DFT results

[r²SCAN (CP2K, relaxed)] Si diffusion step along the Si(I)-O-Si(III) bridge at the Si(110)-SiO₂ boundary strained by +3.2% (structure C, across 29, 144° Si-O-Si angle): formation energy E_f relative to the atom in bulk crystalline Si = 2.16 eV, migration barrier height ΔEm = 2.16 eV